Simulation summary

WCrMo2B16 (P-1, triclinic) by DFT-PBEsol → mean W–neighbor distance (12 nearest neighbors) 2.255 Å